Q: What does DD-RSH-CAM give for interstitial H in Cd1 Mg3 Te4 in P-43m (alloy with an ordered atomic arrangement) (remark: a lower state may be missing; this method missed its lab check)?
A: The max. stable charge state q is 1 e and the lowest charge state that is stable is -1 e.

Q: What does DD-r2SCAN give for the C-vacancy pair (C_P–Va_P) in zincblende InP in F-43m (lowest-energy structure taken separately for each charge)?
A: The (+2/0) thermodynamic transition level above the valence band edge is 0.41 eV, the d(E_T − E_V)/dp, +2/0 level is -103 meV/GPa and the d(E_C − E_T)/dp, +2/0 level is 191 meV/GPa.

Q: What does r2SCAN molecular dynamics give for one impact of a neutral 50 eV Ar atom on a-SiO2 with 1.4 free OH/nm² (30° off-normal incidence, trajectory 1.65 Å from O 0.6 Å beneath the top and 1.90 Å from Si 1.2 Å beneath the top, 0 K substrate, depths referenced to the uppermost host atom, positive downward, negative above it) (remark: one trajectory, not a mean; a learned potential made the glass)?
A: The ΔE_pot at 348.5 fs is 15.02 eV and the ΔE_pot at 389 fs is 15.03 eV.

Q: What does HISS give for near-interfacial V_O defect with one S atom added, a-SiO2 on a-InGaZnO4 (3.3 Å into the a-InGaZnO4 from interface 1) (remark: one site in one model; a metastable level in HSE06; includes a wider rearrangement of the stack; an unsure charge correction; its depth differs with its charge; the same calculation in HSE06 missed its lab check)?
A: The thermodynamic charge-state transition energy (+3/+2) measured from the valence band top of amorphous InGaZnO4 is 1.94 eV.

Q: What does RPBE//rev-vdW-DF2 give for H2 adsorbed on Mo(321) precovered with 2.7 CH2CHCH2 per nm² (1.11 nm² cell) (remark: the same calculation in rev-vdW-DF2 missed its lab check on clean surfaces; it may split as it lands)?
A: The ΔE_ads relative to the clean surface (positive = weaker adsorption) is 0.24 eV.

Q: What does RPBE give for a 6-atom Zn cluster on bare RuAl(110) (unreacted with the surface) (remark: the same calculation in r2SCAN+rVV10 missed its lab check; a larger cell may hold a lower, longer shape)?
A: The energy of the heaped or upright form relative to the flat-lying form is 1.56 eV.

Task: estimate the r2SCAN result for the nearest metal to an H on metal at an O vacancy holding one H (charge -1; with two electrons trapped on metals) in amorphous In-Ga-Zn oxide (In:Ga:Zn = 2:1:1) (remark: such values missed their lab check; a learned potential made the glass; most sites may ionize in a larger cell; some sites aren't minima in HSE06; some sites include a lasting rearrangement of the glass; most sites are probably less stable than at charge +1).
Answer: gallium-71 quadrupolar coupling magnitude C_Q averaged across 10 sites where the atom is gallium 20.5 MHz, ⁷¹Ga nuclear quadrupole coupling constant C_Q (smallest absolute value, 10 sites with Ga in that position) 13.6 MHz, maximum absolute ⁷¹Ga quadrupolar coupling constant C_Q among 10 sites where that atom is Ga 27.8 MHz and 1σ scatter in the magnitude of C_Q(⁷¹Ga) over 10 sites occupied by Ga 5.4 MHz

Q: What does rev-vdW-DF2 give for an ordered monolayer of the sulfonic acid C12H26O3S (R-SO3H → RSO3* + H*, R = dodecyl, H* on a surface anion) on bare α-Al2O3(1-102) slab (4.11 × 10¹⁴ molecules/cm², 1 per cell) (remark: this kind of calculation missed its lab check; such changes were mostly too negative)?
A: The work function shift ΔΦ on coating (vacuum-level step, excluding band bending) is -1.21 eV.

Q: What does ωB97X-D3(BJ) give for the gas-phase abstraction SiH(N(CH3)2)3 + Br → SiH(N(CH2)(CH3))(N(CH3)2)2 + HBr?
A: The 298 K reaction entropy at 1 bar is 36.5 J/(mol K) and the ZPE correction to ΔH_rxn is -19.4 kJ/mol.

Task: estimate the r2SCAN result for an O atom (bonded to 3 Ga at 1.85 to 1.94 Å) in a-InGaZnO (In:Ga:Zn = 2:3:1) (pristine structure from quench run 5) (remark: such values missed their lab check; a learned potential made the glass).
Answer: ¹⁷O C_Q 6.55 MHz and quadrupole asymmetry parameter η 0.53

Task: estimate the LAK on r2SCAN geometries result for an O atom (bonded to 2 In and 2 Ga; 2.53 Å from the defect) at an O vacancy (charge +2; the missing O was bonded to 2 In and 1 Ga; nearest metals In at 2.0 Å, Ga at 2.1 Å, Ga at 2.5 Å, In at 2.7 Å and Ga at 3.3 Å) in amorphous InGaZnO4 quenched at 3 K/ps (remark: such values missed their lab check; a learned potential made the glass).
Answer: ¹⁷O C_Q -2.22 MHz

Task: estimate the binary-encounter-Bethe (BEB) theory on G0W0 levels//ωB97X-D3(BJ) result for gaseous OsS (name: osmium monosulfide) (remark: not checked against measurements).
Answer: total ionization cross section at an incident electron energy of 70 eV 10.9 Å², total ionization cross section at an incident electron energy of 100 eV 10.2 Å², total ionization cross section at an incident electron energy of 200 eV 7.77 Å², total ionization cross section at an incident electron energy of 500 eV 4.45 Å² and total ionization cross section at an incident electron energy of 1000 eV 2.67 Å²

Task: estimate the DD-PBE0 on HSE06 geometries result for the Bi–vacancy pair (E center) (Bi_Si–Va_Si) in Si-I (charge 0, spin 1/2, about Cs symmetry, nucleus: Si with 3 Si at 2.34 to 2.35 Å, 3.85 Å from the atom with the most spin) (remark: the ground state is unsure; may be spin-contaminated; rough, as it's sensitive to the k-mesh; the isotropic part lacks core polarization).
Answer: ²⁹Si Fermi contact term 166 MHz and ²⁹Si anisotropic HFCC A_aniso (A∥ = A_iso + 2A_aniso) 33.8 MHz

Q: What does rev-vdW-DF2 give for CH3O adlayer on the Si/Ti-terminated Ti5Si3(0001) surface (1.44 nm² of surface per periodic cell) (remark: not checked against measurements; the surface itself rearranges; the program warned about an electronic state)?
A: The adlayer energy of formation normalized per adsorbate, 9.7 adsorbates per nm², reference gases CH4, H2O and H2 is -0.06 eV.

Task: estimate the CCSD(T)//ωB97X-D3(BJ) result for the protonolysis reaction SiH2I2(g) + CH3C(O)OH(g) → SiH2IOC(CH3)(O)(g) + HI(g) (remark: the same calculation in ωB97M-V missed its lab check on activation energies; its basis overbinds saddles with such heavy atoms, so the barrier is probably too low).
Answer: ΔH‡(298 K) relative to separated reactants on the singlet surface 49.3 kJ/mol

Q: What does HSE06 on r2SCAN geometries give for an O atom (of a hydroxyl; neighbours Zn at 1.97 Å (which has 4 O), Zn at 2.10 Å (3 O), Zn at 2.12 Å (4 O); H at 0.973 Å; 0.97 Å from the defect) at interstitial H (charge -1; as a hydroxyl; nearest metals Zn at 2.6 Å, Zn at 2.7 Å, Zn at 2.9 Å, Ga at 3.0 Å and In at 3.2 Å) in amorphous In-Ga-Zn oxide (In:Ga:Zn = 1:3:6) (remark: such values missed their lab check; a learned potential made the glass; it may ionize in a larger cell; metals trap two of the electrons, and in HSE06 such forms are almost never as stable as charge +1)?
A: The ¹⁷O C_Q is -7.04 MHz and the quadrupole asymmetry parameter η is 0.49.

Task: estimate the PBEsol on r2SCAN geometries result for Y migration by the vacancy mechanism in NiAl in Pm-3m (on Al's site, paired with a vacancy of Al) (remark: not checked against measurements; in the lowest pair an atom of Ni has filled the Al vacancy and left its own site empty).
Answer: solute–vacancy binding enthalpy at 0 K (positive when the pair is bound) 0.83 eV

Task: estimate the HSE06 on r2SCAN geometries result for an O atom (bonded to 1 In and 2 Ga; 2.62 Å from the defect) at an O vacancy holding one H (charge +1; as H on metal; the missing O was bonded to 3 In and 1 Ga; nearest metals In at 2.1 Å, In at 2.3 Å, In at 2.3 Å, Ga at 2.4 Å and Ga at 3.7 Å) in a-InGaZnO (In:Ga:Zn = 3:2:1) (remark: such values missed their lab check; a learned potential made the glass).
Answer: ¹⁷O C_Q 5.29 MHz

Task: estimate the PBEsol on HSE06 geometries result for the Al-F pair (Al_Hf–F_O) in Hf1 O4 Zr1 in Pc (spin-1/2 center of approximate C1 symmetry in the +1 charge state, on the O site bonded to 2 Hf and 1 Zr (mean bond length 2.11 Å), polar o-phase, Hf and Zr ordered on alternate (001) planes) (remark: a lower, rearranged state exists).
Answer: sum of Al atomic spin populations -0.01 electrons, sum of F atomic spin populations 0.01 electrons, sum of Hf atomic spin populations -0.01 electrons, sum of O atomic spin populations 1.03 electrons and sum of Zr atomic spin populations -0.02 electrons

Task: estimate the r2SCAN result for O interstitial close to the SiO2/Si(001) interface, 1.5% biaxially strained in tension (interface 2, 5.1 Å into a-SiO2, charge 0: bonded to 1 O + 1 Si, charge -2: bonded to 2 Si) (remark: one site in one model; shallow levels aren't counted; the defect moves or rebonds away from this site; its depth differs with its charge).
Answer: stable charge state at the Si VBM -1 e and stable charge q with the Fermi energy at the bottom of the Si conduction band -2 e

Task: estimate the HSE06 result for H interstitial near the interface of SiO2 on both c-plane faces of 4H-SiC (model no. 3) (3.1 Å into the amorphous SiO2 from interface 1, the Si face, (0001), of 4H-SiC against SiO2, bonded to 1 O at charge +1, bonded to 1 Si at charge -1) (remark: one site in one model; a metastable level; its rebonding leaves an atom further out short of a bond; the defect moves or rebonds away from this site; its depth differs with its charge; this method missed its lab check; includes rebonding).
Answer: E_vert(0 → +1) − E_V in 4H-SiC 0.71 eV, reorganization energy in the final charge state, q = 0 → +1 1.48 eV and ΔQ between the relaxed geometries of charge states +1 and 0 5.2 amu^½ Å

Task: estimate the harmonic transition-state theory on RPBE//rev-vdW-DF2 result for the reaction TiO(CH3CH(CH3)O)2* → Ti(CH3CH(CH3)O)2* + O* on N/Ti-terminated TiN(100).
Answer: log10 k_fwd (s⁻¹) at 200 °C -10.0, log10 k_fwd (s⁻¹) at 300 °C -5.9, log10 k_fwd (s⁻¹) at 400 °C -3.0 and log10 of the backward rate constant in site⁻¹ s⁻¹ at 300 °C and unit coverages 8.2

Task: estimate the r2SCAN result for interstitial H near the interface of pseudomorphic In0.5Ga0.5As on InP(001) (3.4 Å into the InP from interface 1, bonded to 1 P at charge +1, bonded to 1 In at charge -1) (remark: one site in one model; one charge is only metastable; its depth differs with its charge; the same calculation in HSE06 missed its lab check).
Answer: E_t − E_v (+1/0), In0.5Ga0.5As 0.87 eV, E_t − E_v (+1/-1), In0.5Ga0.5As 0.59 eV and E_t − E_v (0/-1), In0.5Ga0.5As 0.32 eV

Q: What does LAK on r2SCAN geometries give for a Zn atom (bonded to 4 O; 2.80 Å from the defect) at interstitial H (charge -1; as H on metal; nearest metals In at 1.8 Å, In at 2.2 Å, Ga at 2.7 Å, Zn at 2.8 Å and Ga at 2.9 Å) in a-InGaZnO (In:Ga:Zn = 2:1:2) (remark: such values missed their lab check; a learned potential made the glass; usually not the lowest form at this charge)?
A: The ⁶⁷Zn C_Q is -17.7 MHz.

Q: What does PW6B95-D3(BJ)//ωB97X-D3(BJ) give for the gas-phase abstraction Nb((CH3)3CN)(N(CH3)2)3 + OH → Nb(CH3C(CH2)(CH3)N)(N(CH3)2)3 + H2O (remark: the same calculation in ωB97M-V missed its lab check on activation energies)?
A: The doublet TS enthalpy relative to isolated reactants (T = 298 K) is -18.2 kJ/mol.

Q: What does r2SCAN on r2SCAN+rVV10 geometries give for intact adsorbed AlCl3 on pristine (-111) facet of m-HfO2 (θ = 0.76 nm⁻²)?
A: The adsorbate-induced vacuum level shift relative to the adsorbate-free surface is 0.71 eV.

Q: What does r2SCAN give for Ta migration by the vacancy mechanism in RuSi in Pm-3m (on Ru's site, paired with a vacancy of Ru) (remark: not checked against measurements; an upper bound; activation energies built on it missed their lab check)?
A: The 3D migration barrier is 3.36 eV and the highest saddle-point energy for solute jumps, relative to the most stable solute–vacancy pair is 2.53 eV.

Q: What does DD-RSH-CAM give for La-site Pt in rhombohedral LaAlO3?
A: The distance between Pt and its nearest neighbor O in the +3 charge state is 1.95 Å, the Pt dopant offset from the lattice site at q = +3 is 0.91 Å, the distance between Pt and its nearest neighbor O in the +1 charge state is 1.87 Å, the Pt dopant offset from the lattice site at q = +1 is 0.98 Å, the distance between Pt and its nearest neighbor O in the 0 charge state is 2.03 Å and the Pt dopant offset from the lattice site at q = 0 is 0.91 Å.

Task: estimate the optB88-vdW on rev-vdW-DF2 geometries result for an ordered monolayer of the carboxylic acid C9H18O2 (R-COOH → RCOO* + ½ H2, R = octyl) on bare Ru(10-10) (4.36 molecules per nm², 1 per cell) (remark: this kind of calculation missed its lab check; such changes were mostly too negative; noisy by about 0.05 eV).
Answer: work function difference (coated minus uncoated) -1.37 eV

Q: What does RPBE//rev-vdW-DF2 give for the H adatom on Nb-precovered, Si-terminated NbSi2(10-12) (16.9 Nb/nm²) (1.53 nm² of surface per periodic cell) (remark: the same calculation in rev-vdW-DF2 missed its lab check on clean surfaces; the surface itself rearranges; the layer rearranges into a lower form than its reference; an adsorbed state may be short-lived; the layer is metastable)?
A: The formation energy relative to H2(g) is -0.76 eV and the ΔE_ads relative to the clean surface (positive = weaker adsorption) is -0.45 eV.

Task: estimate the rev-vdW-DF2 result for an ordered monolayer of the thiol C8H18S (R-SH → RS* + ½ H2, R = octyl) on bare Al(111) substrate (4.15 × 10¹⁴ molecules/cm², 2 per cell) (remark: not checked against measurements; a thicker slab binds a little more weakly).
Answer: energy change per molecule on reaction of the gas with the uncoated surface (negative if energy is released) -1.79 eV and area-normalised energy of reaction between the uncoated substrate and the vapour (negative when exothermic) -7.4 eV/nm²

Q: What does rev-vdW-DF2 give for subsurface interstitial F under the Si-terminated ZrSi2(021) surface (axes c < a < b, the most weakly bound atom of an adsorbed layer of 4.9 F atoms/nm² (3 per cell), with the others left on the surface, most stable site up to 2.58 Å deep) (remark: this method missed its lab check on pure metals; metastable, as a structure with another adatom moved lies lower)?
A: The energy relative to adsorbed F is 2.73 eV.